DFT results

Task: estimate the vdW-DF2 result for a (010)-oriented surface of Al<sub>5</sub>Co<sub>2</sub>Ni<sub>2</sub>Ru in Amm2 (8.0 Å thick film) (remark: doubtful: it includes the strain energy of another functional's geometry).
Answer: surface energy per unit area 1.4 J/m²